Computed values

With r2SCAN+rVV10, we obtain for an O dangling bond (backed by one Si) with added H near the interface of amorphous SiO2 on monolayer MoS2 (z = 3.4 Å into amorphous SiO$_{2}$, with z = 0 at interface 2) (remark: one site in one model; shallow levels aren't counted; a lower structure may be missing) a stable charge across the gap of monolayer MoS2 of 0.00 e. With TASK, we obtain for interstitial oxygen close to the interface of a-Al$_{2}$O$_{3}$ on 1L MoS$_{2}$ (0.4 Å into the monolayer MoS2 from interface 1, bonded to 1 S at charge 0, bonded to 2 Al + 1 H at charge -2) (remark: one site in one model; shallow levels aren't counted; includes a wider rearrangement of the stack; the defect moves or rebonds away from this site) a stable charge across the gap of monolayer MoS2 of 0.00 e.